{"compound": "CsAuZnTe2", "space_group": "Cmme", "method": "WC", "bulk modulus K [GPa]": 22}
{"compound": "Pb4SnS3Se2", "space_group": "Cm, #8", "method": "PBEsol", "bulk modulus K [GPa]": 53}
{"compound": "RuCuAl4", "space_group": "P4/nbm, #125", "method": "PBEsol", "bulk modulus K [GPa]": 95}
{"compound": "Pd2Ag5", "space_group": "C2/c, #15", "method": "PET-OMat-S (machine-learned potential)", "bulk modulus K [GPa]": 106}